When Sn<sub>3</sub>MoSe<sub>2</sub>Te<sub>6</sub> in P3m1, no. 156 is calculated with DFT (LDA), the calculated electronic band gap is 0.0 eV. We ran hybrid DFT (HSE06) on Al<sub>4</sub>NAs<sub>2</sub>Sb in R3m, no. 160 (remark: doubtful: it includes the strain energy of another functional's geometry) and found that its formation energy from the elements is -0.4 eV per atom. When ScGe<sub>2</sub>SbTe<sub>5</sub> in P3m1, no. 156 (pressurized to 1 GPa) is calculated with r2SCAN+rVV10, the relative volume change is -2.191 %. We ran TM on Fe<sub>3</sub>PtNi<sub>4</sub> in C2/m, no. 12 (-4.5% biaxial strain in (010), no Poisson relaxation) and found that its N(E) within ~0.2 eV of E<sub>F</sub> is 0.661 states/eV per atom, its near-E<sub>F</sub> spin polarization is -44.93 % and its largest on-site spin moment is 2.688 μ_B. We ran revTPSS on In<sub>2</sub>Al<sub>3</sub>AsP<sub>4</sub> in R3m, no. 160 and found that its direction-averaged hole mass m<sub>h</sub> (harmonic mean) is 0.272 m₀. When spinel Ni<sub>2</sub>GeO<sub>4</sub> is calculated with DD-r2SCANH, the onset of the high-absorption region (α ≥ 10/μm) is 4.277 eV, the optical reflectivity at a wavelength of 589 nm is 11.75 %, the real refractive index (589 nm) is 2.043, the optical extinction coefficient at a wavelength of 589 nm is 0.000, the real refractive index (193 nm) is 2.611 and the optical extinction coefficient at a wavelength of 193 nm is 0.610. When Cu<sub>2</sub>CdSnS<sub>4</sub> in I-42m, no. 121 (keeping the Cu<sub>2</sub>MnSnS<sub>4</sub> lattice) is calculated with DFT (LDA) (remark: doubtful: the gap is so narrow that the bands may be crossed or inverted), the calculated direct band gap is 0.053 eV. Measurements on unstrained Cu2CdSnS4 (I-42m) find an optical gap of 1.37 eV. We ran DFT (PBEsol) on Ca2NiN2 in C2/m and found that its ρ is 3.775 g/cm³, its average distance from each atom to its closest neighbor is 2.032 Å, its lattice parameter along the a axis is 10.60 Å, its cell parameter along the b axis is 4.895 Å, its c lattice constant is 6.720 Å and its conventional-cell β is 122.6 °. We ran hybrid DFT (HSE06) on Li2SiSeO6 in R3 and found that its elastic stiffness c13 is 9.18 GPa, its elastic stiffness c33 is 120.4 GPa, its elastic stiffness c44 is 16.97 GPa and its Poisson's ratio (Hill) is 0.275. We ran DFT (r2SCAN) on Mg<sub>3</sub>CdGeO<sub>6</sub> in R3m, no. 160 and found that its calculated electronic band gap is 0.0 eV. We ran BEEF-vdW on FeRhNi<sub>4</sub> in Amm2, no. 38 (under biaxial strain of -1% in the (001) plane) and found that its N(E) within ~0.2 eV of E<sub>F</sub> is 0.931 states/eV per atom, its near-E<sub>F</sub> spin polarization is -60.82 % and its largest on-site spin moment is 2.813 μ_B. When LiCd<sub>2</sub>GaS<sub>4</sub> in I-4, no. 82 (+4.5% biaxial strain in (001), no Poisson relaxation) is calculated with DFT (PBEsol), the electron band mass is 0.19 m₀. When In<sub>3</sub>Ga<sub>2</sub>BAs<sub>6</sub> in P3m1, no. 156 is calculated with DFT (PBEsol), the formation energy from the elements is 0.0 eV per atom. We ran DFT (r2SCAN) on Nb3VAu2 in P1 and found that its volume per atom is 17 Å^3/atom. When PtNi<sub>7</sub> in P-6m2, no. 187 (uniaxially strained by +1.5% along [11-20], zero transverse strain) is calculated with DFT (PBEsol), the magnetization M is 0.6 Bohr magnetons per atom. When InAuSb in F-43m, no. 216 (keeping the InNiSb lattice) is calculated with DFT (r2SCAN), the N(E) within ~0.2 eV of E<sub>F</sub> is 0.494 states/eV per atom and the Fermi velocity averaged over the Fermi surface is 8.167 10⁵ m/s. When Co5Pd2 in Immm (spins ferromagnetic) is calculated with DFT (r2SCAN), the magnetization M is 1.4 Bohr magnetons per atom. We ran DFT (LDA) on CaSnCl<sub>6</sub> in R-3, no. 148 and found that its formation energy from the elements is -1.8 eV per atom. When Mg<sub>5</sub>S<sub>2</sub>SeTe<sub>2</sub> in C2/m, no. 12 is calculated with DFT (PBEsol), the formation energy from the elements is -1.1 eV per atom. We ran DFT (PBEsol) on Zn<sub>2</sub>SiO<sub>4</sub>-II (remark: without LO-TO splitting) and found that its highest phonon wavenumber at q = 0 (without LO–TO splitting) is 909 cm⁻¹. When Ga<sub>6</sub>SeTe<sub>8</sub> in P3m1, no. 156 is calculated with r2SCAN+rVV10, the formation energy from the elements is -0.2 eV per atom. When RbHg<sub>2</sub>ScTe<sub>4</sub> in I222, no. 23 is calculated with DFT (r2SCAN), the aggregate shear-wave velocity V<sub>S</sub> is 1.087 km/s and the Θ<sub>D</sub> (elastic) is 105.4 K. When CdMg<sub>7</sub>S<sub>6</sub>Se<sub>2</sub> in P3m1, no. 156 is calculated with DFT (r2SCAN), the volume per atom is 24 Å^3/atom. We ran hybrid DFT (HSE06) on Al2NP in Pmn21 and found that its volume per atom is 15 Å^3/atom.